W5MoSi2 [P-4m2] was studied in PBEsol (remark: without LO-TO splitting), where its highest-frequency Γ mode without LO–TO splitting equals 334 1/cm.

In<sub>6</sub>Zr<sub>3</sub>HfMg<sub>2</sub> [I4mm, #107] was studied in PET-OMAD-S (machine-learned potential) (remark: without LO-TO splitting), where its highest-frequency Γ mode without LO–TO splitting equals 236 1/cm.